First-principles data

Calculations on LiErS2 in P-3m1 with HSE (remark: 4f levels left out) yield a calculated electronic band gap of 2.75 eV. With r²SCAN, we obtain for LiCaC2N in P1, No. 1 an average volume per atom of 13.1 A^3/atom.